Simulation summary

Al1 Na1 S2 (P3̄m1, No. 164) by rSCAN → heat of formation -1.39 eV per atom
Al1 Ga1 In2 Sb4 (Pmm2, No. 25) by PET-MAD-S 1.6 (machine-learned potential) → Debye temperature from elastic wave velocities 224.3 K